Calculated properties

r²SCAN+rVV10 gives Ga$_2$RhZn$_3$ (space group Immm, no. 71) a volume of 15.7 Å³ per atom. r²SCAN predicts that HfV$_4$Zr (space group F$\bar{4}$3m, no. 216) has a volume of 16.3 Å³ per atom. GGA-PBEsol gives Mg$_3$HgS$_2$Te$_2$ (space group P3m1, no. 156) an elastic constant C13 of 30.83 GPa, an elastic constant C33 of 63.70 GPa, an elastic constant C44 of 11.74 GPa, a Poisson's ratio (Hill average) of 0.357, a longitudinal speed of sound in a polycrystal of 3.761 km/s and a transverse speed of sound in a polycrystal of 1.772 km/s. r²SCAN predicts that Mg$_2$NBr (space group R3m, no. 160) has a density of 3.801 g/cm³, a mean distance to the nearest neighbour of 2.331 Å, a lattice constant a of 3.355 Å, a lattice constant c of 19.16 Å and a mean distance from the Mg site to its 3 nearest neighbours of 2.181 Å. GGA-PBEsol gives SiGeO$_4$ (space group P1, no. 1) (at 2 GPa) a lowest optical phonon at the zone centre (negative if imaginary) of 69.95 cm⁻¹. GGA-PBEsol gives Lu2GeMoO8 (space group I-4) an elastic constant C33 of 243.0 GPa, an elastic constant C44 of 20.92 GPa, a Poisson's ratio (Hill average) of 0.414, a longitudinal speed of sound in a polycrystal of 5.045 km/s, a transverse speed of sound in a polycrystal of 1.928 km/s and an elastic Debye temperature of 289.9 K. r²SCAN+D3(BJ) gives GaAgSr$_2$ (space group Amm2, no. 38) an energy of formation of -0.33 eV per atom. MACE-MPA-0+D3(BJ) (machine-learned potential) predicts that ZnCd$_3$O$_4$ (space group P$\bar{4}$3m, no. 215) (+1% biaxial strain in the (110) plane) (remark: without LO-TO splitting) has a top optical phonon of 483 cm⁻¹. HSE predicts that In$_2$MnSc$_3$ (space group P4/mmm, no. 123) (remark: doubtful) has a volume of 21.8 Å³ per atom. B3LYP gives BiMg$_4$AsN$_6$ (space group Cm, no. 8) (on the lattice of Mg4BiSbN6) a calculated band gap of 2.60 eV. GGA-PBEsol predicts that Pb$_5$STe$_4$ (space group R3m, no. 160) has a volume of 41.1 Å³ per atom. DFT-LDA gives HgSnS$_2$ (space group P$\bar{3}$m1, no. 164) a calculated band gap of 0.23 eV.